Simulation summary

V_O defect in the interface region of a-La2O3 on a-HfO2 (layer: amorphous La2O3, distance from interface 2: 0.4 Å, bonded atoms: 1 Hf + 3 La) was studied in TASK (remark: one site in one model; shallow levels aren't counted; the defect moves or rebonds away from this site; a lower structure may be missing), where its q(EF = E_VBM), a-La2O3 equals 2 e and its q(EF = E_CBM), a-La2O3 equals 0.00 e. V_O defect in the interface region of a-La2O3 on a-SiO2 (at a depth of 4.9 Å in amorphous La2O3 from interface 1, 4-fold coordinated by La) was studied in HISS (remark: one site in one model; shallow levels aren't counted; includes a wider rearrangement of the stack; the carrier is trapped on other atoms nearby; a lower structure may be missing), where its q(EF = E_VBM), a-La2O3 equals 2 e and its q(EF = E_CBM), a-La2O3 equals -2 e.